First-principles data

Q: What does harmonic transition-state theory on rev-vdW-DF2 give for the reaction OCHC(C)CHO* → CCCHO* + HCO* on Ir(100) (remark: this method missed its lab check on barriers)?
A: The log10 of the forward rate constant in s⁻¹ (200 °C) is 3.1, the log10 of the forward rate constant in s⁻¹ (300 °C) is 4.7, the log10 of the forward rate constant in s⁻¹ (400 °C) is 5.9 and the log10 of the backward rate constant in s⁻¹ (300 °C, per site at unit coverages) is 3.1.

Task: estimate the harmonic transition-state theory on rev-vdW-DF2 result for the reaction Al(CH3)2Cl* → Al(CH3)2* + Cl* on Al/Cu-terminated θ-CuAl2(101) (remark: this method missed its lab check on barriers).
Answer: log10 of the forward rate constant in s⁻¹ (200 °C) 12.7, log10 of the forward rate constant in s⁻¹ (300 °C) 12.8, log10 of the forward rate constant in s⁻¹ (400 °C) 12.9, log10 of the backward rate constant in s⁻¹ (300 °C, per site at unit coverages) 12.9 and log10 of the reaction probability per collision from the gas (300 °C) 0.0

Task: estimate the harmonic transition-state theory on RPBE//rev-vdW-DF2 result for the reaction Ru(acac)2(CO)2* → Ru(acac)2(CO)* + CO* on Ru(0001) precovered with 5.7 NH per nm² (1.59 nm² cell, acac: acetylacetonate) (remark: may be too fast, as any rise to the separated fragments isn't counted; the reactant is unbound in this method, so this means little).
Answer: log10 of the forward rate constant in s⁻¹ (200 °C) 8.8, log10 of the forward rate constant in s⁻¹ (300 °C) 9.4 and log10 of the forward rate constant in s⁻¹ (400 °C) 9.8

Task: estimate the harmonic transition-state theory on RPBE//rev-vdW-DF2 result for the reaction AlCpCl2* → AlCpCl* + Cl* on Al-terminated NiAl(100) (remark: an adsorbate's ring lies on the surface, and has nearly left its metal).
Answer: log10 of the forward rate constant in s⁻¹ (200 °C) 9.2, log10 of the forward rate constant in s⁻¹ (300 °C) 9.8, log10 of the forward rate constant in s⁻¹ (400 °C) 10.3 and log10 of the backward rate constant in s⁻¹ (300 °C, per site at unit coverages) 9.6